[DFT-r2SCAN] tantalum(III) nitride (TaN) (space group P-6m2), WC-type structure, in tension along [2-1-10], other stresses relaxed (remark: not checked against measurements): engineering strain corresponding to the ideal tensile strength = 25 %
[ωB97M-V//ωB97X-D3(BJ)] the gas-phase dissociation HfCl3(NMe2)⁻ → HfCl3⁻ + NMe2 (remark: not checked against measurements): energy of dissociation at 0 K = 3.47 eV
[r2SCAN ΔSCF on r2SCAN+rVV10 geometries] hydroxylated (-111) surface of monoclinic HfO2 with 2.3 terminal and 2.3 bridging OH groups per nm², C atom (bonded to H, N and C) of intact adsorbed pyrrole, coverage 0.76 per nm² (remark: its lab check passed, but had no case like this): C 1s core-level binding energy (CLBE, from the surface's pre-adsorption vacuum level, aligned to one measured peak) = 290.32 eV
[HSE06-D3(BJ)//r2SCAN+rVV10] F/H-terminated AlN(10-10) (one F per surface Al, one H per surface N), etch step *AlF + HF(g) → *AlF-F + H (on 1 N) (HF splitting its H-F bond), 0.93 nm² cell (remark: not checked against measurements; a higher saddle may lie on the way; the saddle covers only a later part of the step; the saddle covers only part of the step): activation energy of the reverse reaction = 1.04 eV
[PBEsol ΔSCF on r2SCAN+rVV10 geometries] bare GaAs(110), C atom (in C2H5Zn; bonded to 2 H, C and Zn) of reacted ZnEt2 (split into C2H5Zn (on As) and C2H5 (on Ga)), coverage 0.74 per nm² (remark: its lab check passed, but had no case like this; other products may be lower): C 1s core-level binding energy (CLBE, from the surface's pre-adsorption vacuum level, aligned to one measured peak) = 288.71 eV
[rev-vdW-DF2] reaction RuCp2* → Ru(Cp)* + (Cp)* on Al-terminated RuAl(100) (remark: the saddle is mainly another motion than the bond's breaking): stretched Ru-C bond length in the TS geometry (bond breaking) = 2.24 Å, magnitude of the TS imaginary frequency with the slab atoms held fixed = 53 cm^-1, net Bader charge of the adsorbate at the transition state = -1.64 e, ΔZPE‡ (forward) = -0.18 eV
[LDA on r2SCAN+rVV10 geometries] t-Hf0.5Zr0.5O2 (112) slab in vacuum (P42/nmc, 8 cation layers), indexed on a 3.6 × 3.6 × 5.2 Å cell, Hf and Zr in alternate planes, with 2 H2O taken up on each face per 37 Å² cell (remark: not checked against measurements; it may have no barrier to the lower form; only metastable): ΔE vs. bulk m-phase (P21/c) and free H2O at 0 K = 101.0 meV per cation
[RPBE on rescaled r2SCAN geometries] elemental ruthenium (Ru) (space group P63/mmc), freestanding [0001]-oriented nanowire, 0.49 nm in diameter,, 6 atoms per repeat, 300 K, current along the wire (remark: not checked against measurements): ballistic conductance at E − EF = -0.2 eV = 4.11 G₀, ballistic conductance at E − EF = -0.1 eV = 3.62 G₀, ballistic conductance at E − EF = +0.1 eV = 3.99 G₀, ballistic conductance at E − EF = +0.2 eV = 3.99 G₀
[ωB97M-V/SMD//B3LYP-D4] third transition state in the aqueous cleavage of the Ge-Si bond of Ge(SiH3)(OH)2-SiH3 (a cluster model of SiGe) by F⁻, 1 further explicit water, etchant at 1 mol/L, associative path; at this point: H transfer: charge of the central Ge in Knizia's intrinsic atomic orbital scheme = 1.34 e, q_IAO(leaving Si) = -0.03 e
[CCSD(T)//ωB97X-D3(BJ)] ionizing collision of an electron with a free BCl(OH) molecule producing B(OH) + Cl⁺ + 2e (remark: not checked against measurements): thermochemical threshold Eth(0 K) = 15.90 eV
[transition-state theory with Eckart tunneling on CCSD(T)//ωB97X-D3(BJ)] IrCl3 + CH3 → IrCl2 + CH3Cl (abstraction, gas phase) (remark: not checked against measurements; overstated, as the saddle lies below the reactants; strong spin-orbit coupling is left out; its basis overbinds saddles with such heavy atoms, so the barrier is probably too low): log₁₀[k∞(100 °C)/(cm³ molec⁻¹ s⁻¹)] = -15.2, log₁₀[k∞(200 °C)/(cm³ molec⁻¹ s⁻¹)] = -14.9, log₁₀[k∞(300 °C)/(cm³ molec⁻¹ s⁻¹)] = -14.6, log₁₀[k∞(400 °C)/(cm³ molec⁻¹ s⁻¹)] = -14.5
[r2SCAN with half a core hole] amorphous In-Ga-Zn oxide (In:Ga:Zn = 1:3:2), O atom (neighbours Ga at 1.82 Å (which has 5 O), Zn at 1.91 Å (4 O), Zn at 2.07 Å (5 O)), defect-free, quenched sample 4, 1 eV broadening, energy scale calibrated to ZnO's measured peak (remark: such values missed their lab check; a learned potential made the glass): O K-edge absorption onset at a cross section of 0.25 Mb = 532.17 eV, centroid energy of the O K-edge absorption spectrum between 528 and 548 eV = 538.99 eV, E_peak (O K-edge XAS, peak 1 of 4) = 534.6 eV, energy of the 2nd of 4 peaks in the O K-edge XANES = 537.0 eV, photon energy at the 3rd of 4 O K-edge absorption maxima = 539.7 eV, 4th peak energy in O K-XANES (of 4 peaks) = 546.2 eV
[a collision-limit estimate on ωB97M-V//PBE0-D3(BJ)] gas-phase reaction Ag(thd) → Ag + thd, thd: 2,2,6,6-tetramethyl-3,5-heptanedionato (remark: not checked against measurements): log10 of the upper-bound first-order rate constant (s⁻¹) in the high-pressure limit at 200 °C = -9.7, log10 of the upper-bound first-order rate constant (s⁻¹) in the high-pressure limit at 300 °C = -4.9, log10 of the upper-bound first-order rate constant (s⁻¹) in the high-pressure limit at 400 °C = -1.5
[rev-vdW-DF2] ring species cyclo[CH(SiI2)CHCHCHCH] adsorbed on Si-terminated IrSi(011), axes ordered b < a < c (remark: some starts fell apart, so it may be short-lived): longest intra-adsorbate C-C bond length = 1.56 Å
[PBEsol ΔSCF on r2SCAN+rVV10 geometries] dimerized (100) surface of Si0.5Ge0.5 with (2×1) periodicity and one hydrogen atom adsorbed on each dimer atom, C atom (in C4F6; bonded to 2 F and C, and to Si of the surface) of reacted hexafluorobutadiene (inserted into a surface Ge-Si bond), coverage 0.82 per nm² (remark: its lab check passed, but had no case like this; one random arrangement of the alloy; other products may be lower): C 1s core-level binding energy (CLBE, from the surface's pre-adsorption vacuum level, aligned to one measured peak) = 293.53 eV
[DFT-r2SCAN] amorphous mixed oxide of indium, gallium and zinc in the atomic proportions 2:1:3, In atom (bonded to 6 O; 2.82 Å from the defect) at interstitial H (charge +1; as a hydroxyl; nearest metals Ga at 2.4 Å, In at 2.6 Å, In at 2.7 Å, In at 2.8 Å and In at 3.1 Å) (remark: such values missed their lab check, which had only other elements; a learned potential made the glass): C_Q (e²qQ/h) of ¹¹⁵In = 173 MHz, quadrupole asymmetry parameter η = 0.59